First-principles data

Task: estimate the r2SCAN result for LaUPt2 (Pmmn, no. 59).
Answer: compression modulus 99 GPa

Q: What does r2SCAN+rVV10 give for Hg32Be7TcSe40 (P-4, no. 81)?
A: The compression modulus is 56 GPa.

Q: What does r2SCAN give for Ni9Al6Si10 (R3m, no. 160)?
A: The compression modulus is 163 GPa.

Task: estimate the r2SCAN result for HfZrGe (P4/mbm, no. 127).
Answer: compression modulus 134 GPa